C54-TiSi2(001) surface, 10.7 Å film
functional: DFT (PBE)
surface energy: 1.88 J/m2